Simulation summary

At the DFT (LDA) level, Hf3Co2RuB3 (Amm2, #38) shows an excess enthalpy over a mechanical mixture of P-62m HfRuB and P-62m HfCoB of 10.02 meV atom⁻¹.